Calculated properties

| crystal | symmetry | system | method | formation energy [eV/atom] |
|---|---|---|---|---|
| Nb₂.₂₅V₀.₇₅B₄ | Immm, No. 71 | random substitutional alloy | r²SCAN | -0.81 |